Simulation summary

Compound, Space group, Case, Functional, Remark, Result
Nb2MoReS8, P3m1, -, LDA, -, magnetic moment per atom 0.00 Bohr magnetons per atom
Ba2MgSe2F2, "P-4m2, No. 115", -, SevenNet-0+D3(BJ) (machine-learned potential), -, lowest optical phonon frequency at Γ (imaginary shown as negative) 68.63 1/cm
Ir5CoAl4, "P4/mmm, No. 123", -, vdW-DF-C09, -, calculated band gap 0.00 eV
BaAu3Si, "P4/nmm, No. 129", -, r²SCAN, -, elastic stiffness constant C33 107.7 GPa; elastic stiffness constant C44 30.70 GPa; ν (Hill average) 0.380; vL (polycrystal) 3.003 km s⁻¹; S-wave velocity of the polycrystalline material 1.321 km s⁻¹; elastic Debye temperature θD 156.7 K
Al4ZrTi2O12, "R-3, No. 148", -, LAK, -, calculated minimum direct band gap 3.919 eV
Fe13Ga3, "Amm2, No. 38", -, SCAN, -, density of states N(E) averaged over approximately EF ± 0.4 eV 0.540 states/eV per atom; spin polarisation in the vicinity of the Fermi level -37.52 %; maximum local spin moment 2.676 μB
NaTbO2, "Imma, No. 74", -, GGA-PBEsol, -, maximum local spin moment 5.859 μB; total energy with respect to the R-3m-ordered phase 69.34 meV per atom
TaNbMo2, Pmmm, "-3% biaxial strain in the (010) plane, other dimensions held", GGA-PBEsol, without LO-TO splitting, maximum zone-center phonon frequency (no LO-TO splitting) 286 1/cm